Q: What does B2GP-PLYP-D3(BJ)//ωB97X-D3(BJ) give for the gas-phase dissociation InMe2(CH2tBu) → InMe(CH2tBu) + CH3 (remark: not checked against measurements)?
A: The bond strength (BDE, 0 K) is 2.63 eV.

Task: estimate the CCSD(T)//ωB97X-D3(BJ) result for the gas-phase dissociative electron attachment e⁻ + WF2Cl → WF2 + Cl⁻ (remark: not checked against measurements; a ground state's spin is unsure).
Answer: thermochemical threshold at 0 K 0.36 eV

Task: estimate the DFT-r2SCAN result for nitrogen substituting for oxygen in amorphous indium gallium zinc oxide (In:Ga:Zn = 2:3:1) (O site with Ga–O = 1.87 Å and In–O = 2.12, 2.14 Å before defect formation) (remark: a learned potential made the glass; not checked against measurements, and a related check on crystals missed; the RPA puts such levels lower in energy; one site in one model).
Answer: E_c − ε(+/−) 0.48 eV

Q: What does DFT-HSE06 give for a C dangling bond (backed by three Si, a C adatom over a second-layer C) with added H near the interface of SiO2 on the polar faces of 4H-SiC (model 2) (0.4 Å into the amorphous SiO2 from interface 1, the Si face (0001) of 4H-SiC against SiO2) (remark: one site in one model; the defect moves or rebonds away from this site; this method missed its lab check)?
A: The Fermi-contact term A_iso for Si-29, atom of highest spin density, q = +1 is -693.8 MHz.

Q: What does r2SCAN on r2SCAN+rVV10 geometries give for a Cl atom (in Cl3MoO; bonded to Mo; one of 3 alike) of the adsorbed product of the step O-H* + MoOCl4 → O-MoOCl3* + HCl on α-cristobalite SiO2(101) with 4.9 single silanols per nm² (coverage 0.61 per nm²) (remark: the product may have lower forms)?
A: The Cl Bader charge (ground state) is -0.49 e and the initial-state ΔBE(Cl 2p3/2) range across like atoms (max − min) is 0.06 eV.

Q: What does CCSD(T)//ωB97X-D3(BJ) give for dissociative electron attachment to gas-phase InBr3 yielding Br⁻ and InBr2 (remark: not checked against measurements)?
A: The thermochemical threshold at 0 K is -0.11 eV.

Q: What does scalar-relativistic r2SCAN give for a two-atom system of uncharged Ar and Cs in free space (lowest electronic state found, positive when Cs carries the partial positive charge)?
A: The dipole moment at a separation of 2 Å is -0.02 D, the dipole moment at a separation of 2.2 Å is -0.14 D, the dipole moment at a separation of 2.4 Å is -0.53 D, the dipole moment at a separation of 2.6 Å is -0.95 D, the dipole moment at a separation of 2.8 Å is -1.27 D and the dipole moment at a separation of 3 Å is -1.46 D.

Q: What does PBEsol on r2SCAN+rVV10 geometries give for an unsupported 8-cation-layer HfO2 (110) slab cleaved from the tetragonal P42/nmc phase (orientation given for a 3.6 × 3.6 × 5.2 Å bulk cell, top and bottom each with 2 × (O exchanged for 2 F) per 26 Å²) (remark: not checked against measurements; it may have no barrier to the lower form; only metastable)?
A: The surface formation energy (mean of both faces, relative to the crystal and free HF and H2O at 0 K) is -1.37 J m⁻², the relative energy ΔE with the bulk m-phase (P21/c) and isolated HF and H2O at 0 K as reference states is -143.4 meV per cation, the formation energy of the F-substituted slab from the clean slab and HF with loss of H2O, per O replaced by 2 F (negative if favourable) is -2.573 eV and the magnitude of the vacuum-level step across the film is 0.03 eV.

Task: estimate the r2SCAN with semicore states result for a Zn atom (bonded to 4 O at 1.93 to 2.11 Å) in amorphous indium gallium zinc oxide with an atomic ratio of In:Ga:Zn = 4:1:1 (pristine structure from quench run 4) (remark: such values missed their lab check; a learned potential made the glass).
Answer: electric quadrupole interaction constant C_Q(⁶⁷Zn) -21.0 MHz

Q: What does DD-PBE0 give for H_O (one H on an O site) in amorphous In-Sn-Zn oxide with In:Sn:Zn = 3:1:2 (remark: a learned potential made the glass; not checked against measurements; some of its traps are shallow in r2SCAN, and may ionise in a larger cell)?
A: The standard deviation of the ε(+1/-1) transition level across defect sites is 0.37 eV and the spread (1σ) of the +1/-1 defect transition level over sites, once any downhill hop has occurred in each charge state is 0.33 eV.

Q: What does DFT-r2SCAN give for interstitial hydrogen in amorphous indium gallium zinc oxide (In:Ga:Zn = 10:1:1) (E_F at the CBM, referenced to ½H2) (remark: a learned potential made the glass; the activation energy is too high, to judge by measurements)?
A: The standard deviation across samples of the minimum formation energy plus long-range diffusion barrier, charge +1 is 0.11 eV.

Task: estimate the ωB97X-D3(BJ) result for the gas-phase reaction Al(CH3CH(CH3)O)(CH3)2 + HOSiH2OSiH2OH → Al(OSiH2OSiH2OH)(CH3CH(CH3)O)(CH3) + CH4 (second reactant: a molecular model of a pair of neighbouring silanols; surface modeled: silica) (remark: the new group bends back onto the metal, which a surface may not allow).
Answer: d(Al–O) of the new bond in the first product 1.74 angstrom, Al–O Mayer bond order in the first product (new bond) 0.99 and charge on Al in the first product from Hirshfeld population analysis 0.53 e

Task: estimate the r2SCAN+rVV10 result for La,Ti-codoped t-ZrO2 (P42/nmc) with 12.5% La and 6.25% Ti on the cation sublattice and 3.12% of O sites vacant for charge compensation (fully relaxed Zr26La4Ti2O62 supercell, one special quasi-random structure) (remark: the tetragonal cell is distorted, and is tetragonal only on average).
Answer: volume per cation site 34.66 Å^3

Q: What does ωB97X-D3(BJ) give for gaseous GeH3I⁺ (doublet, cation of: iodogermane)?
A: The Ge–H interatomic distance (central atom to ligand) is 1.516 angstrom, the r(Ge-I) is 2.638 angstrom, the minimum H-Ge-H angle is 117 °, the maximum H–Ge–H valence angle is 118 °, the min ∠H-Ge-I is 96 ° and the largest H–Ge–I bond angle is 101 °.

Q: What does dielectric-dependent range-separated hybrid r2SCAN give for Zn on B's site in free-standing monolayer h-BN (remark: such values missed their lab check)?
A: The ε(+/0) − E_v is 0.94 eV, the (+1/0) charge transition level relative to the vacuum level is -6.91 eV, the ε(0/−) − E_v is 3.02 eV and the (0/-1) charge transition level relative to the vacuum level is -4.83 eV.

Q: What does RPBE//rev-vdW-DF2 give for adsorbed CH3N(CH)CH on Ir(111) (remark: the same calculation in rev-vdW-DF2 missed its lab check)?
A: The ΔE_form with CH4, NH3 and H2 gases as the energy reference is 3.78 eV.

Q: What does PW6B95-D3(BJ)//ωB97X-D3(BJ) give for gaseous Ni(SiH3)Cl (remark: the singlet is spin-contaminated, so the true gap may be twice this)?
A: The relative energy of the singlet (triplet taken as zero) is 22.0 kJ/mol.

Q: What does r2SCAN-D4/SMD//B3LYP-D4 give for the breaking of the Si-N bond by H2PO4⁻(aq) in SiN_x modeled as the cluster SiF3-NHSiH3 (3 additional explicit water molecules, 1 M etchant, associative mechanism) (remark: this method missed its lab check; the change with temperature is unreliable; ωB97M-V's Si-N barriers are far below those from measured etch rates)?
A: The log10 k (Eyring, per bond, k in s⁻¹, 80 °C, 1 M etchant) is 7.8 and the log10 k (Eyring, per bond, k in s⁻¹, 160 °C, 1 M etchant) is 7.5.

Q: What does DFT-r2SCAN give for heavily doped Ge (Fd-3m) with Bi substituting for 0.463% of the host atoms (2.0×10²⁰ cm⁻³) (periodic dopants in charge state q = 0, undoped lattice parameters from r2SCAN, w/o SOC, CB edge taken as E_c(L)) (remark: not checked against measurements)?
A: The band velocity renormalization v/v_undoped at the Fermi surface (corrected for Brillouin-zone folding) is 0.98, the Bloch spectral weight of the unfolded band at the Fermi level E_F is 94 %, the bismuth admixture in the band at the Fermi energy is 2.0 % and the Fermi-surface band character from the original atom on the dopant site, before substitution is 0.5 %.

Task: estimate the LAK on r2SCAN geometries result for an O atom (bonded to 1 In, 1 Ga and 1 Zn; 3.44 Å from the defect) at interstitial H (charge -1; as H on metal; nearest metals In at 1.8 Å, Ga at 3.0 Å, Ga at 3.0 Å, In at 3.0 Å and Zn at 3.1 Å) in low-density amorphous InGaZnO4 (4.75 g/cm³) (remark: such values missed their lab check; a learned potential made the glass; usually not the lowest form at this charge).
Answer: oxygen-17 quadrupolar coupling C_Q 4.99 MHz

Q: What does DFT-HSE06 give for Pd replacing Ga in wurtzite gallium nitride [#186] (ground-state configuration in each charge state) (remark: not checked against measurements)?
A: The defect relaxation volume in charge state -1 at E_F = E_VBM is 6.5 Å^3, the relaxation volume in charge state -1 with the Fermi level at the conduction band minimum is 0.4 Å^3, the rate of change of the formation energy with equibiaxial tensile strain in (001), charge -1, Fermi level at the top of the valence band is -128 meV/%, the rate of change of the formation energy with uniaxial-stress tensile strain along [100], q = -1, Fermi energy at the valence band edge, lowest value over orientations is -79 meV/% and the maximum strain derivative of the defect formation energy over orientations, uniaxial tension along [100], charge state -1, Fermi level at the VBM is -26 meV/%.

Q: What does a collision-limit estimate on ωB97M-V//PBE0-D3(BJ) give for the gas-phase reaction Fe(acnac)2 → Fe(acnac) + acnac (acnac: 4-methylamino-3-penten-2-onato) (remark: not checked against measurements; a ground state's spin is unsure)?
A: The common logarithm of an upper bound on the high-pressure-limit rate constant in s⁻¹ at 200 °C is -28.9, the common logarithm of an upper bound on the high-pressure-limit rate constant in s⁻¹ at 300 °C is -20.3 and the common logarithm of an upper bound on the high-pressure-limit rate constant in s⁻¹ at 400 °C is -14.2.

Q: What does DFT (LDA) give for polar o-Hf0.5Zr0.5O2 with 3.12% of the cations replaced by Mg and 1.56% of the O sites left vacant as compensation (coherent with the (001) plane of the polar phase at +2% biaxial strain, in its own most stable orientation, one SQS supercell (Zr16Hf15MgO63)) (remark: not checked against measurements)?
A: The film energy relative to the polar orthorhombic phase (Pca2_1) film is -13.3 meV per formula unit.

Task: estimate the rev-vdW-DF2 result for CHCO* dissociation into CH* and CO* on Ni(111) (remark: not checked against measurements).
Answer: energy of reaction with all species adsorbed separately -0.83 eV

Task: estimate the PBEsol ΔSCF on r2SCAN+rVV10 geometries result for a surface Al atom (bonded to 3 O, and to F of the adsorbate; 0.4 Å above the adsorbate-free surface's top heavy atom) beside intact adsorbed BF3 on bare α-Al2O3 (0001) substrate (adsorbate coverage of 0.73 per nm²) (remark: its lab check passed, but had no case like this; partly dissociated, with a bond stretched by over 18%).
Answer: ΔBE(Al 2p3/2) vs. the substrate peak 0.63 eV

Q: What does scalar-relativistic CCSD(T) give for a two-atom system of uncharged P and Ga in free space (energies in the center-of-mass system, collision at zero impact parameter, lowest state found) (remark: not checked against measurements)?
A: The distance of closest approach at 1 eV is 1.705 angstrom, the distance of closest approach at 3 eV is 1.602 angstrom, the distance of closest approach at 10 eV is 1.416 angstrom, the distance of closest approach at 30 eV is 1.184 angstrom, the distance of closest approach at 100 eV is 0.908 angstrom and the distance of closest approach at 300 eV is 0.694 angstrom.

Task: estimate the transition-state theory on r2SCAN+rVV10 result for the etch step (*Si)2SiBr2 → the surface without it + SiBr2(g) (SiBr2 leaving; once the site has reacted with 1 HBr) on silicon (100)-(2×1) with a single bromine on each dimer atom (1.18 nm² supercell) (remark: this method missed its lab check on barriers; includes the strain of a crowded layer; the products lie above the transition state).
Answer: log10 of the rate coefficient for barrier crossing in s⁻¹ at 25 °C -17.9, log10 of the rate coefficient for barrier crossing in s⁻¹ at 250 °C -4.1 and log10 of the rate coefficient for barrier crossing in s⁻¹ at 600 °C 3.2

Task: estimate the PBE0-D3(BJ)//ωB97X-D3(BJ) result for the gas-phase dissociative electron attachment e⁻ + SnHMe3 → SnHMe2⁻ + CH3 (remark: not checked against measurements).
Answer: thermochemical threshold at 0 K 1.34 eV

Task: estimate the ωB97X-D3(BJ) result for gaseous Cu(OH)⁻ (doublet, anion of: hydroxocopper).
Answer: harmonic wavenumber of normal mode 1 of 3 in order of increasing frequency 482 cm^-1, harmonic wavenumber of normal mode 2 of 3 in order of increasing frequency 624 cm^-1 and harmonic wavenumber of normal mode 3 of 3 in order of increasing frequency 3849 cm^-1

Q: What does r2SCAN+rVV10//rev-vdW-DF2 give for NH2NH* dissociation into NH2* and NH* on Ru(10-15) (remark: not checked against measurements)?
A: The energy of reaction with all species adsorbed separately is -2.01 eV.

Task: estimate the HSE06 + transition-state theory with r2SCAN prefactors result for interstitial H in amorphous In-Ga-Zn oxide (In:Ga:Zn = 4:2:3) (168-atom sample no. 2) (remark: a learned potential made the glass; the activation energy is too high, to judge by measurements).
Answer: activation energy of the defect's diffusivity at charge +1, 100 to 400 °C 1.50 eV and common logarithm of the pre-exponential diffusion constant D₀ in cm² s⁻¹, charge state +1, 100 to 400 °C -0.7

Q: What does DFT-r2SCAN give for the Na interstitial at the (10-10) IDB* inversion domain boundary in aluminum nitride [#186] (defect charge of +1)?
A: The sodium Bader net charge at the most energetically favourable site within the fault is 0.77 e, the d_min(Na–X) at the minimum-energy site in the fault, X = any neighbouring atom is 2.12 angstrom, the net atomic charge of Na from Bader analysis, far from the fault is 0.76 e and the nearest-neighbor distance of Na far from the fault is 2.098 angstrom.